DFT results

Formula; System; Method; Remark; Bader charge of the C atom (in the second atomic layer) [e]; Bader charge of the C atom (in the fourth atomic layer) [e]; Bader charge of the C atom (in the sixth atomic layer) [e]
H-passivated GaN(0001) (2×2) surface with N adatoms; neutral C atom on N's site, surface cell area 1.05 nm²; r2SCAN+rVV10; the polar slab has an unscreened field; -1.39; -1.48; -1.49